Simulation summary

We ran r²SCAN+U on perovskite KNiF3 and found that its magnetic moment per atom is 0.0 μB/atom.